Simulation summary

## otherwise H-terminated Si(110), reaction BH3(g) → BH2* + H* (dissociative adsorption) at two top atoms that surface each other across a trough (bare Si and bare Si), 1.25 nm² surface cell
rev-vdW-DF2//r2SCAN+rVV10 results
remark: not checked against measurements
energy of the product relative to the separated reactants: -2.23 eV

## the reaction Mo(CH2CHCH2)(CO)* → Mo(CO)* + CH2CHCH2* on Mo(110)
optB88-vdW//rev-vdW-DF2 results
remark: this method puts whole depositions too far uphill
energy change of the surface reaction, each species adsorbed on its own: 0.28 eV

## monoclinic HfO₂(1̄11), hydroxylated (2.3 nm⁻² terminal OH, 2.3 nm⁻² bridging OH, 2.3 nm⁻² H₂O), etch step *Hf + *OH + HF(g) + HF(g) → *Hf-F + HF(g) + H2O(g) (HF turning OH into H2O, with a second HF as the proton's relay), 1.31 nm² surface cell
HSE06-D3(BJ)//r2SCAN+rVV10 results
remark: not checked against measurements
energy change of reaction, separated reactants to products after desorption: -0.24 eV
energy of the separated products relative to the separated reactants, at the most favourable site found: -0.45 eV

## SiCl(ads) + H(ads) → HCl(ads) + Si(ads) on Si-terminated tetragonal WSi₂(112)
optB88-vdW//rev-vdW-DF2 results
remark: not checked against measurements
energy change of the surface reaction, each species adsorbed on its own: 1.37 eV

## CH₂CHCH₂O* → CHCHCH₂O* + H* on Co(0001)
r2SCAN+rVV10//rev-vdW-DF2 results
remark: not checked against measurements
energy change of the surface reaction, each species adsorbed on its own: 0.24 eV

## the reaction Ru(acac)2(CO)* → Ru(acac)(CO)* + acac* on Ru(0001), acac: acetylacetonate
rev-vdW-DF2 results
remark: this method puts whole depositions too far uphill
energy change of the surface reaction, each species adsorbed on its own: -0.18 eV

## the reaction SiFN(CH3)2* → N(CH3)2* + SiF* on Si-terminated hexagonal MoSi2(10-11)
RPBE//rev-vdW-DF2 results
remark: not checked against measurements
energy change of the surface reaction, each species adsorbed on its own: -0.06 eV

## conversion of adsorbed WO₂Cl₂ and adsorbed boron into adsorbed WO₂Cl and adsorbed BCl on W(110)
rev-vdW-DF2 results
remark: this method puts whole depositions too far uphill; a pose with a barely broken bond is lower
energy change of the surface reaction, each species adsorbed on its own: -0.11 eV

## amorphous Si3N4 with 4.3 F and 4.3 NH per nm², reaction MoF6 → MoF5* + F* (opening one of the surface's Si-N bonds), 1.16 nm² cell
optB88-vdW//r2SCAN+rVV10 results
remark: not checked against measurements; its edge-sharing tetrahedra may be unusually reactive; one patch of a glass that a learned potential made; the slab has a lower form
ΔE, separated reactants → adsorbed products: -1.14 eV

## (0001)-oriented α-Al₂O₃ with a hydroxylated surface, 15.3 bridge-bonded OH per nm², reaction O-AlMe2* → O-Al(CH2)* + CH4 (hydrogen transfer between ligands; following O-H* + AlMe3 → O-AlMe2* + CH4; the grafted Al is bonded to one O and one OH of the surface), 1.37 nm² surface cell
ωB97M-V//r2SCAN+rVV10 results
remark: not checked against measurements
reaction energy with products at infinite separation: 2.10 eV
reaction energy to the adsorbed products, before desorption: 1.89 eV
desorption energy E_des (gaseous product): 0.21 eV

## reaction Ir(Cp)* + H* → Ir* + CpH* on Ir(211)
RPBE//rev-vdW-DF2 results
remark: this method puts whole depositions too far uphill
energy change of the surface reaction, each species adsorbed on its own: 0.20 eV

## reaction Rh(EtCp)(cod)* → Rh(cyclo[CH2CH2CHCHCH2CHCHCH])(EtCp)* + H* on Rh(111), cod: 1,5-cyclooctadiene
RPBE//rev-vdW-DF2 results
remark: this method puts whole depositions too far uphill
energy change of the surface reaction, each species adsorbed on its own: -0.25 eV